Q: What does HSE06 on r2SCAN geometries give for an O atom (neighbours Ga at 1.88 Å (which has 4 O), Ga at 1.90 Å (4 O), In at 2.12 Å (5 O); 2.72 Å from the defect) at an O vacancy (charge +1; the missing O was bonded to 2 In and 2 Ga; nearest metals In at 2.0 Å, Ga at 2.1 Å, Ga at 2.3 Å, In at 2.6 Å and Zn at 2.9 Å) in InGaZnO4 with an amorphous structure (remark: a learned potential made the glass; it may ionize in a larger cell; this form is never the stable one in HSE06)?
A: The s contribution to the local spin moment in the PAW sphere is 0.015 electrons and the on-site p spin magnetisation within the PAW radius is 0.065 electrons.